Ga3Ir4NbY2 [P-4m2] was studied in DFT-r2SCAN, where its reflectivity at 450 nm equals 50 %, its reflectivity at 550 nm equals 48 %, its reflectivity at 633 nm equals 50 % and its reflectivity at 650 nm equals 50 %.
Within r2SCAN+rVV10 shifted to the HSE06 gap, AuKBr4 [P21/c] is found to have a theoretical blueshift of the absorption onset from the bandgap of 0.45 eV, an absorption threshold for vertical transitions at α = 10 μm⁻¹ of 2.49 eV, a linear absorption coefficient (direct transitions, 589 nm) of 0.48 per μm and a η_max of an ideal 0.5 μm thick solar cell (direct transitions only) of 16.9 %.